DFT results

We ran RPBE on the (110) facet of Pt3Si (C2/m, No. 12) and found that its COOH adsorption energy using the revised PBE functional of Hammer, Hansen and Nørskov is -0.81 eV, its difference in adsorption energies ΔΔE_ads(COOH − HCOO) at the RPBE level is -0.08 eV and its HCOO adsorption energy using the revised PBE functional of Hammer, Hansen and Nørskov is -0.74 eV.

We ran RPBE on the (111) facet of fluorite-type PtIn2 and found that its COOH adsorption energy using the revised PBE functional of Hammer, Hansen and Nørskov is -0.19 eV, its HCOO adsorption energy using the revised PBE functional of Hammer, Hansen and Nørskov is -0.71 eV and its difference in adsorption energies ΔΔE_ads(COOH − HCOO) at the RPBE level is 0.52 eV.

When the (001) facet of Rh2InSi (Pmmn, No. 59) is calculated with RPBE, the COOH adsorption energy using the revised PBE functional of Hammer, Hansen and Nørskov is -0.37 eV, the HCOO adsorption energy using the revised PBE functional of Hammer, Hansen and Nørskov is -1.41 eV and the difference in adsorption energies ΔΔE_ads(COOH − HCOO) at the RPBE level is 1.04 eV.